With rev-vdW-DF2 on r2SCAN+rVV10 geometries, we obtain for one Al atom on a free-standing trigonal-prismatic (1H) WSe2 monolayer missing two adjacent Se atoms from its upper face (remark: the same calculation in r2SCAN+rVV10 missed its lab check) a binding energy (at its deepest site, against the free atom, positive if bound) of 2.60 eV, an energy relative to the free atom (at the transition state for passing through) of 0.16 eV, an energy relative to an adatom on the pristine sheet (at its deepest site) of -1.71 eV and an energy relative to an adatom on the pristine sheet (at the transition state for passing through) of 1.05 eV. With ωB97M-V/SMD//B3LYP-D4, we obtain for water attack on Si(OH)F2-F with Si–F bond rupture in aqueous media (3 further explicit waters, in pure water, associative path) (remark: this method missed its lab check; the change with temperature is unreliable) a Gibbs energy barrier at 80 °C (largest rise from the reactants or any minimum reached first) of 41.2 kJ/mol, a log10 of the Eyring rate per bond in s⁻¹ (80 °C, in pure water) of 6.8, a Gibbs energy barrier at 160 °C (largest rise from the reactants or any minimum reached first) of 54.2 kJ/mol and a log10 of the Eyring rate per bond in s⁻¹ (160 °C, in pure water) of 6.4. Calculations on the gas-phase reaction Hf(N(CH3)2)3Cp → HfH(N(CH3)2)2Cp + CH3NCH2 with ωB97M(2)//PBE0-D3(BJ) (remark: not checked against measurements) yield a reaction enthalpy at 298 K of 182.2 kJ/mol. With r2SCAN+rVV10, we obtain for Hf0.5Zr0.5O2:La (Pca2₁, 6.25% cation-site substitution, 1.56% of O sites vacant for charge balance) ((111) film at -2% biaxial strain, one quasi-random Hf15Zr15La2O63 cell) an effective coordination number of La of 6.6, a mean bond length of La of 2.384 Å, an effective coordination number of Hf of 6.7, a mean bond length of Hf of 2.119 Å, an effective coordination number of Zr of 6.5 and a mean bond length of Zr of 2.127 Å. Calculations on an O atom (bonded to 1 In and 3 Zn; 2.49 Å from the defect) at interstitial H (charge -1; as H on metal; nearest metals Zn at 1.7 Å, In at 1.9 Å, Zn at 2.3 Å, In at 2.7 Å and In at 3.3 Å) in amorphous In-Ga-Zn oxide (In:Ga:Zn = 3:1:1) with DFT-r2SCAN (remark: such values missed their lab check; a learned potential made the glass; usually not the lowest form at this charge; includes a lasting rearrangement of the glass) yield a quadrupole coupling C_Q of ¹⁷O of -1.60 MHz and a field-gradient asymmetry η of 0.49. With HSE06 on r2SCAN geometries, we obtain for an In atom (neighbours O at 2.03, 2.05, 2.17, 2.19 and 2.43 Å; H at 2.31 Å; nearest metal Zn at 2.91 Å; 2.31 Å from the defect) at interstitial H (charge 0; as H on metal; nearest metals Zn at 1.8 Å, In at 2.3 Å, In at 2.8 Å, Zn at 3.0 Å and Ga at 3.1 Å) in amorphous In-Ga-Zn oxide (In:Ga:Zn = 3:1:2) (remark: a learned potential made the glass; the structure isn't a minimum in HSE06; this method's Ga and In couplings were 30 to 70% too small in two measured radicals; the isotropic part lacks core polarization; this form is never the stable one in HSE06) an isotropic ¹¹⁵In hyperfine coupling of -137 MHz, a principal ¹¹⁵In hyperfine value (smallest in size) of -125 MHz, a principal ¹¹⁵In hyperfine value (middle in size) of -141 MHz and a principal ¹¹⁵In hyperfine value (largest in size) of -145 MHz. With DFT-r2SCAN, we obtain for an In atom (bonded to 5 O; 2.45 Å from the defect) at interstitial H (charge -1; as a hydroxyl; nearest metals In at 2.4 Å, In at 2.4 Å, In at 2.5 Å, In at 2.9 Å and Ga at 3.0 Å) in a-In–Ga–Zn–O with cation ratio In:Ga:Zn = 4:1:1 (remark: not checked against measurements; a learned potential made the glass; metals trap two of the electrons, and in HSE06 such forms are almost never as stable as charge +1; includes a lasting rearrangement of the glass; without the cell's charged background, about 0.2 eV higher per unit of positive charge; with the core hole its sign may differ) an initial-state In 1s binding-energy shift (relative to its element's mean in the defect-free film) of 0.29 eV and an initial-state In 1s binding-energy shift (relative to the same atom without the defect) of -0.01 eV. Calculations on the reaction RhH(PF3)4(g) + SiH3N(CH3)2(g) → RhSi(s) + 4 PF3(g) + CH3NCH2(g) + 5/2 H2(g) with CCSD(T) with measured sublimation enthalpies and rev-vdW-DF2's formation energy of the solid yield a reaction enthalpy at 298 K of 1.38 eV. Calculations on the gas-phase reaction Cu(OiPr) → CuH + Me2CO with PBE0-D3(BJ) (remark: not checked against measurements) yield an activation enthalpy at 298 K (one step) of 97.3 kJ/mol and an activation entropy at 298 K and 1 bar (one step) of -6 J/(mol K). With scalar-relativistic r2SCAN, we obtain for a pair of neutral P and Ga atoms in vacuum (lowest electronic state found, spin-unrestricted) an expectation value of S² (1.8 Å apart) of 2.01 and an expectation value of S² (2 Å apart) of 2.01. With scalar-relativistic MP2, we obtain for a pair of neutral Cr and Tl atoms in vacuum (lowest electronic state found, relative to the separate atoms) (remark: not checked against measurements; lacks spin-orbit coupling, which matters here; less sure, as one determinant describes the pair poorly) an interaction energy (1.5 Å apart) of 24.91 eV. Calculations on a free-standing (010) film of 5 cation layers cut from non-polar orthorhombic (Pbcn) HfO2 (indexed on a 4.9 × 5.7 × 5.2 Å cell, bare) with r2SCAN+rVV10 (remark: not checked against measurements) yield a mean bond length in cation layer 1 (counted from the surface, mean of both faces) of 2.037 Å, a mean bond length in cation layer 2 (counted from the surface, mean of both faces) of 2.080 Å and a mean bond length in cation layer 3 (counted from the surface, mean of both faces) of 2.081 Å. Calculations on the Σ15 (5-12)[11-2] symmetric tilt grain boundary in fluorite NiSi2 with DFT-PBEsol (remark: not checked against measurements) yield a grain boundary energy of 0.989 J/m². Calculations on the band of the O-H stretch of weakly hydrogen-bonded OH bonded to Si (the lower in wavenumber of 2 such; one mode per cell) at the reacting site before the step O-HfCl3* + NH3 → O-HfCl2(NH2)* + HCl (earlier: HfCl4 binds at O-H and loses Cl as HCl) on hydroxylated (101) face of α-cristobalite SiO2 with 4.9 OH nm⁻² present as single silanols (1.6 nm² cell) with rev-vdW-DF2 (remark: not checked against measurements) yield an infrared intensity (per cell, field normal to the surface) of 120 km/mol. Calculations on gaseous Ir(CO)(PH3) (name: carbonyl(phosphine)iridium) with B2GP-PLYP-D3(BJ)//ωB97X-D3(BJ) (remark: not checked against measurements) yield a vertical ionization energy of 7.90 eV and an anion vertical detachment energy of 2.20 eV. With DFT-r2SCAN, we obtain for Mg on Si's site next to interstitial H in beta-Si3N4 (P63/m) (charge 0, Cs symmetry, local vibrational mode: the 3rd highest of 3 found about its light atoms, mostly of atoms other than the defect's H, in a phonon gap) (remark: its lab check passed, but had no case like this; may lie within the host's longitudinal optical band) an isotope shift of the harmonic wavenumber (¹⁵N in place of ¹⁴N at an N 1.03 Å from the defect's H) of -10.5 cm-1. With CCSD(T)//ωB97X-D3(BJ), we obtain for the vapor-phase elimination of atomic Cl from TiCl(NH3) to give Ti(NH3) (remark: not checked against measurements; a ground state's spin is unsure) a bond dissociation energy at 0 K of 4.68 eV. With RPBE, we obtain for Cu at the (10-13)[1-210] symmetric tilt grain boundary in hcp Ru (one solute atom per 0.67 nm²) (remark: only its sign in r2SCAN was checked against measurements) a Rice-Wang change in the work of separation per solute atom (negative if embrittling) (solute at its most stable site on either fracture surface) of -0.76 eV. Calculations on a Ga atom (bonded to 4 O at 1.80 to 1.85 Å) in a-In–Ga–Zn–O with cation ratio In:Ga:Zn = 1:3:2 (defect-free, quenched sample 7) with r2SCAN with semicore states (remark: such values missed their lab check; a learned potential made the glass) yield a quadrupole coupling C_Q of ⁷¹Ga of -10.0 MHz. With a collision-limit estimate on CCSD(T)//PBE0-D3(BJ), we obtain for the gas-phase reaction TiEt(OMe)3 → TiEt(OMe)2 + OMe (remark: not checked against measurements) a log10 of an upper bound on the high-pressure rate constant in s⁻¹ (200 °C) of -29.3, a log10 of an upper bound on the high-pressure rate constant in s⁻¹ (300 °C) of -20.8 and a log10 of an upper bound on the high-pressure rate constant in s⁻¹ (400 °C) of -14.7. With DD-r2SCAN, we obtain for Al_Ga in indium gallium zinc oxide (InGaZnO4) (P2/m, no. 10) (with its cations ordered, in its lowest form at each charge) (remark: not checked against measurements) a lowest principal value of the elastic dipole (positive if it expands the crystal) (charge 0) of -4.2 eV, a middle principal value of the elastic dipole (positive if it expands the crystal) (charge 0) of -3.8 eV and a highest principal value of the elastic dipole (positive if it expands the crystal) (charge 0) of -3.5 eV. With HSE06 ΔSCF on r2SCAN+rVV10 geometries, we obtain for a surface Al atom (bonded to 5 O, and to O of the adsorbate; 1.9 Å below the adsorbate-free surface's top heavy atom) beside intact adsorbed SiMe3(OMe) on amorphous Al2O3 with 7.2 OH per nm² (coverage 0.90 per nm²) (remark: its lab check passed, but had no case like this; one small patch, and a learned potential made the glass; the surface is metastable, as it has a lower form) a core-level Al 2p3/2 binding-energy shift (relative to the substrate's own line) of 0.75 eV. Calculations on gaseous SnCl2(NEt2)⁺ (singlet, in loosely held pieces, cation of: dichloro(diethylamido)tin) with ωB97X-D3(BJ) yield a zero-point energy of 3.897 eV. Calculations on gaseous NEtMe2⁺ (doublet, cation of: ethyldimethylamine) with ωB97X-D3(BJ) yield a Hirshfeld spin population on the CH2 group of 0.06 and a Hirshfeld spin population on the N atom of 0.65. With r2SCAN+rVV10//rev-vdW-DF2, we obtain for the reaction cyclo[CH(SiH3)CHCHCHCH]* → (Cp)* + SiH3* on Si-terminated TaSi2(10-12) (remark: not checked against measurements; an adsorbed state has a lower form, perhaps behind a barrier) a reaction energy (each species adsorbed separately) of -0.60 eV. With DFT (LDA), we obtain for charge-compensated Mn-doped tetragonal HfO2 (P42/nmc) with Mn on 3.12% of cation sites and vacancies on 1.56% of O sites (stress-free, one quasi-random Hf31MnO63 cell) (remark: not checked against measurements; the cell is held, and may deform if free) a mean optical permittivity of 5.23. Calculations on the gas-phase reaction Pb(NEtMe)2 → Pb(NHMe)(NEtMe) + C2H4 with CCSD(T)//PBE0-D3(BJ) (remark: not checked against measurements) yield an activation enthalpy at 298 K (one step) of 243.3 kJ/mol. Calculations on AlH3F adsorbate on Al3Ta(110), Al-terminated with rev-vdW-DF2 (remark: some starts fell apart, so it may be short-lived) yield a shortest bond from adsorbate Al to surface Ta of 2.72 Å, a shortest bond from adsorbate Al to surface Al of 2.73 Å, a shortest bond from adsorbate F to surface Al of 1.91 Å, a shortest bond from adsorbate H to surface Al of 1.81 Å, a Al-F bond length within the adsorbate of 1.88 Å and a longest Al-H bond length within the adsorbate of 1.82 Å. Calculations on gaseous MnCl (name: manganese monochloride) with binary-encounter-Bethe (BEB) theory on Hartree-Fock orbitals with an ωB97M-V threshold (remark: not checked against measurements; Hartree-Fock's electronic state may differ from DFT's) yield a total electron-impact ionization cross section at 8 eV of 0.0177 Å², a total electron-impact ionization cross section at 10 eV of 0.383 Å², a total electron-impact ionization cross section at 12 eV of 0.832 Å², a total electron-impact ionization cross section at 15 eV of 2.07 Å², a total electron-impact ionization cross section at 20 eV of 3.75 Å² and a total electron-impact ionization cross section at 30 eV of 5.70 Å². Calculations on an adlayer of cod on Si-terminated PtSi(011) (axes b < a < c) (1.58 nm² cell, cod: 1,5-cyclooctadiene) with rev-vdW-DF2 yield a work function (0.6 per nm²) of 4.67 eV, a mean Bader charge per adsorbate (0.6 per nm²) of -1.08 e, a work function (1.9 per nm²) of 4.26 eV, a mean Bader charge per adsorbate (1.9 per nm²) of -1.12 e, a work function (2.5 per nm²) of 4.13 eV and a mean Bader charge per adsorbate (2.5 per nm²) of -1.13 e. With DFT-r2SCAN, we obtain for vacant O site near the boundary between non-crystalline Al2O3 and non-crystalline SiO2 (4.4 Å into the amorphous Al2O3 from interface 1, at a site bonded to 3 Al) (remark: one site in one model; a metastable level in HSE06; includes a wider rearrangement of the stack; not converged with the cell's size; a lower structure may be missing; the same calculation in HSE06 missed its lab check) a transition level above valence band of amorphous Al2O3 (+2/+1) of 2.89 eV. With binary-encounter-Bethe (BEB) theory on Hartree-Fock orbitals with an ωB97M-V threshold, we obtain for gaseous BCl3(NH3) (name: amminetrichloroboron) (remark: not checked against measurements) an electron-impact ionization rate coefficient (Maxwellian electrons, kT = 2 eV) of 2.7e-16 m³/s, an electron-impact ionization rate coefficient (Maxwellian electrons, kT = 3 eV) of 2.5e-15 m³/s, an electron-impact ionization rate coefficient (Maxwellian electrons, kT = 5 eV) of 1.8e-14 m³/s and an electron-impact ionization rate coefficient (Maxwellian electrons, kT = 10 eV) of 9.7e-14 m³/s.